HSE predicts that Ca substituting for Mg (next to 1 Bi, 1 In and 10 Mg) in Mg14InBi (space group P-6m2) (1 in 42) has a substitution energy of -0.25 eV.
EAM (force field) gives Ti₈CuNi₂Pt (space group I4/mmm) a volume per atom of 15.8 Å³ per atom.
HSE predicts that an In(S)⁰ center in Sc₃InS (space group Pm-3m) (supercell of 40 atoms) has a density of states within about 0.4 eV of the Fermi energy of 0.405 states/eV per atom.
HSE gives a SrZnOTe(11-20) slab (space group P6₃mc) (10.4 Å slab) a mean NN distance of 2.171 Å, a slab thickness between the outermost nuclei of 9.095 Å and a shortest interatomic contact of 1.833 Å.
r2SCAN+SOC gives the (010) surface of CsC (space group Pnma) (7.4 Å film) (remark: doubtful: it includes the strain energy of another functional's geometry) a surface formation energy of 0.25 J/m^2.
SOGGA gives an Al(Y)⁰ center (11-fold site) in Y₆Ga₂Al (space group P-62m) (supercell of 27 atoms) a density of states within about 0.4 eV of the Fermi energy of 1.150 states/eV per atom.
r2SCAN+SOC gives Ti₄AuSbN₂ (space group P-6m2) a density of states within about 0.4 eV of the Fermi energy of 0.665 states/eV per atom.
DFT-LDA predicts that Cs2AlH4F (space group P4/mmm) has an elastic stiffness coefficient c44 of 25.03 GPa, a Poisson's ratio (Voigt–Reuss–Hill average) of 0.232, a longitudinal wave velocity of the polycrystalline aggregate of 3.843 km/s, a speed of sound (shear waves, polycrystal) of 2.270 km/s and an elastic Debye temperature θD of 285.9 K.
DFT-LDA predicts that a Ti₂VIr₃(101) slab (space group P4/mmm) (11.0 Å slab) has an electron work function of 4.11 eV.
WC predicts that MgZrNi₂Bi₂ (space group Fdd2) has a calculated gap between the highest occupied and lowest unoccupied levels of 0.172 eV.
r²SCAN predicts that TiAlCu₆ (space group Pmm2) has a calculated density of 7.667 g/cm^3, a mean NN distance of 2.524 Å, a mean interatomic distance between titanium and its 12 nearest neighbouring atoms of 2.611 Å and a mean interatomic distance between aluminum and its 12 nearest neighbouring atoms of 2.593 Å.
HSE12s predicts that MnPtFe10 (space group P1) (remark: doubtful: this method may have relaxed the cell to another structure than the given one) has a density of states within about 0.4 eV of the Fermi energy of 0.283 states/eV per atom, a spin polarisation in the vicinity of the Fermi level of -21.05 % and a max. atomic spin moment ms of 4.273 μ_B.
r²SCAN gives the (010) face of Rh₂S₃ (dirhodium trisulfide) (space group Pbcn) (11.9 Å slab) an ionization energy of 5.66 eV.
r2SCAN+rVV10 predicts that Sc4PdNi2Zn (space group R-3m) has a density of states within about 0.4 eV of the Fermi energy of 0.678 states/eV per atom.
r²SCAN gives an iridium dopant on a bismuth site in tetragonal zircon BiVO4 (1/6 substitution) a length of lattice vector c of 6.391 Å, a mean distance between the dopant and its 8 nearest neighbours of 2.298 Å and a relative change in volume per atom of -2.192 %.
GGA-PBEsol predicts that a Sb(Pd)⁰ center (site 1 of 5) in Pd₁₂Au₃Sb (space group P4/mmm) (supercell of 32 atoms) has a density of states within about 0.4 eV of the Fermi energy of 0.866 states/eV per atom.
r²SCAN gives a KSnH(010) slab (space group P2₁/m) (11.4 Å slab) an ionization energy of 3.02 eV.
r2SCAN-L gives Se substituting for C (site 2 of 2) in Lu4B3C4 (space group P2/m) (1 in 16) (remark: doubtful: it includes the strain energy of another functional's geometry) a substitution energy of 1.32 eV.
HSE gives Cr substituting for Pt in NbSnPtS6 (space group P3m1) (1 in 4) a density of states within about 0.4 eV of the Fermi energy of 0.284 states/eV per atom, a spin polarisation in the vicinity of the Fermi level of 27.28 %, a total magnetic moment per cell of 5.362 μ_B and a max. atomic spin moment ms of 2.926 μ_B.
r²SCAN gives an I(Te) center (site 3 of 3) in Ag₃VTe₄ (space group Pmn2₁) (site fraction 1/16) a substitution energy of -0.49 eV.
DFT-LDA predicts that Ti₃Te (space group Pm-3n) has a density of states within about 0.4 eV of the Fermi energy of 1.390 states/eV per atom.
SCAN+rVV10 predicts that a neutral Cd-on-Ag antisite in RbAg3CdC6N6 (space group P312) (34-atom cell, from the pure elements) (remark: doubtful: it includes the strain energy of another functional's geometry) has a defect formation enthalpy ΔHf of 0.86 eV.
DFT-LDA predicts that a Mg₂In₇(10-11) slab (space group P-31m) (8.4 Å slab) has a calculated VBM–CBM gap of 0.00 eV.
DFT-LDA gives Ge substituting for Al (next to 4 P) in Al6P5As (space group C222) (4.17% Ge) (remark: doubtful) a total magnetic moment per cell of 0.000 μ_B and a max. atomic spin moment ms of 0.000 μ_B.